First-principles data

| formula | space group | method | remark | formation energy referenced to the I4/mmm phases of LiAgO and LiAgS [meV atom⁻¹] |
|---|---|---|---|---|
| orthorhombic Li4Ag4SO3 | No. 44 | revPBE+D3(BJ) | doubtful: it includes the strain energy of another functional's geometry | 40.27 |